Computed values

SnGe in No. 119 / DFT-PBEsol / alloy formation energy referenced to the Fd-3m phases of germanium and tin: 22.78 meV per atom